When lithium silver chloride (Li4AgCl5) [I4/mmm] is calculated with r2SCAN+rVV10, the theoretical band gap is 2.51 eV.

We ran GW (G0W0@r2SCAN) on lithium beryllium phosphide (LiBeP) [P63mc] and found that its theoretical band gap is 2.47 eV.

When rubidium tin oxide (Rb2Sn2O3) [Pm-3m] is calculated with r2SCAN+rVV10, the theoretical band gap is 1.72 eV.

When KRbTeSe2 [Cmc21] is calculated with r2SCAN meta-GGA, the theoretical band gap is 0.92 eV.

We ran HSE06 hybrid DFT on gold aluminum oxide (AuAlO2) [I-4m2] and found that its theoretical band gap is 2.04 eV.

When Rb4Nb3SbO12 [R-3m] is calculated with G0W0 with spin-orbit coupling, the theoretical band gap is 3.45 eV.

We ran HSE06 hybrid DFT on rubidium nickel selenide (RbNi2Se3) [R-3m] and found that its theoretical band gap is 1.03 eV.

When Rb2CdC2O6 [R-3m] is calculated with HSE06 hybrid DFT, the theoretical band gap is 4.67 eV.

We ran r2SCAN meta-GGA on Sr2CuBeSi2 [P-6m2] and found that its theoretical band gap is 0.00 eV.

When VK2O2N [Cmce] is calculated with r2SCAN+rVV10, the theoretical band gap is 2.16 eV.

We ran HSE06 hybrid DFT on CsTeO2F [Cm] and found that its theoretical band gap is 3.38 eV.

When AlZn2SbTe2 [Imm2] is calculated with HSE06 hybrid DFT, the theoretical band gap is 2.25 eV.